Computed values

compound, space group, system, method, remark, formation enthalpy [eV]
Sn2GeSi11, No. 8, "neutral Si monovacancy (site 11 of 11), relative to the pure elements, supercell of 42 atoms", MACE-MPA-0 (machine-learned potential), -, 2.50
ScVAu4, P4/mmm, "neutral Sc vacancy, 24-atom cell, from the pure elements", DFT-r2SCAN, -, 3.44
Pd5CuSn2, Pbam, "neutral N interstitial, 32-atom cell, from the pure elements", r²SCAN+D3(BJ)-ATM, -, 3.08
Sc5Se8, C2/m, "neutral Sc interstitial, 26-atom cell, Se-rich", DFT-PBEsol, -, -0.44
NbW3Se5Te3, No. 156, "neutral Li interstitial, relative to the pure elements, supercell of 36 atoms", PET-OMAD-S (machine-learned potential), doubtful: it includes the strain energy of another functional's geometry, -1.00
Mo2RhPt, No. 25, "neutral Pt-on-Rh antisite, relative to the pure elements, supercell of 32 atoms", DFT-HSE06, doubtful: it includes the strain energy of another functional's geometry, -0.41
Zr3SSe4Te, No. 156, "neutral Se-on-Te antisite, relative to the pure elements, supercell of 36 atoms", r²SCAN+D3(BJ), -, -0.76
Mg2ZrRh, No. 12, "neutral Rh monovacancy, relative to the pure elements, supercell of 32 atoms", DFT-HSE06, doubtful: it includes the strain energy of another functional's geometry, 2.69